Computed values

r2SCAN+rVV10 gives NbS4 (C2/c) an electrons per atom (filled shells, Nb 4d) of 4.1, an electrons per atom (filled shells, S 3p) of 4.2 and a band centre from the valence band top (filled shells, S 3p) of -4.25 eV.
r²SCAN gives shandite-type Rh3Sn2S2 a plasma frequency of 2.22 eV, a rms Fermi velocity of 2.55 ×10⁵ m/s, a resistivity times mean free path of 26.4 ×10⁻¹⁶ Ω m², a lowest plasma frequency of 2.09 eV, a highest plasma frequency of 2.48 eV and a resistivity times mean free path along best axis of 21.0 ×10⁻¹⁶ Ω m².
r²SCAN gives Ti2V3Si4 (P21/c) an elastic constant (C46) of -3.9 GPa.
r2SCAN+rVV10 predicts that tin ditelluride (SnTe2) (P6_3mc) has a width of hyperbolic range of 0.00 eV and a mean interband ε2 from 800 to 2500 nm of 25.
r²SCAN predicts that LaBO3 (P-1) has an electron mass (at 7° from [10−1]) of 11 m_e, an electron mass (at 21° from [111]) of 15 m_e and an electron mass (at 10° from b) of 19 m_e.
r²SCAN gives ErPdCu4 (F-43m) (remark: 4f levels left out) a computed band gap of 0.0 eV.
r²SCAN gives HfZnGa (P-6m2) a colour CIELAB (L*) of 75, a colour CIELAB (a*) of -1, a colour CIELAB (b*) of 4 and a colour CIELAB (C*) of 4.
r2SCAN+rVV10 predicts that NbSe2S (P2_1/m) has a field gradient Vzz (Nb) of 8.05 ×10²¹ V/m², a field gradient's asymmetry (Nb) of 0.01, a quadrupole coupling size (Nb) of 62.3 MHz, a highest NQR line (Nb) of 10.4 MHz, a field gradient Vzz (S) of 2.51 ×10²¹ V/m² and a field gradient's asymmetry (S) of 0.52.
r²SCAN gives La3Rh2CuIn3 (P-62m) a width of hyperbolic range of 0.00 eV and a mean interband ε2 from 800 to 2500 nm of 34.
r2SCAN+rVV10 gives GeAsTe3 (P2_1/m) a states at the Fermi level of 0.35 per eV per atom.
r²SCAN gives Hf2Ru5GaB2 (P4/mbm) an electrons per atom (filled shells, Hf 5d) of 2.8, a band centre from the Fermi level (filled shells, Hf 5d) of -2.75 eV, an electrons per atom (filled shells, Ru 4d) of 7.3, a band centre from the Fermi level (filled shells, Ru 4d) of -2.54 eV, an electrons per atom (filled shells, Ga 4s) of 1.0 and a band centre from the Fermi level (filled shells, Ga 4s) of -7.17 eV.
r²SCAN predicts that CsK3Mg2Sn2 (Pm) has a distance to the next valence band of 0.19 eV.